| Crystal | Symmetry | Method | Result |
|---|---|---|---|
| NaCaAlCl₆ | P312 | r²SCAN+rVV10 | electron effective mass for density of states calculations 0.51 mₑ; electron effective density of states (Nc) at 300 K 9e+18 per cm³; energy separation to the next conduction band 1.81 eV; hole eff. mass 4.4 mₑ; density of states effective mass of holes 12 mₑ; 300 K effective density of valence-band states N_V 1.1e+21 per cm³ |
| Sc₅Au₂Sb | I4/mcm | DFT (r2SCAN) | Fermi-level DOS including spin-orbit effects 0.90 per eV per atom |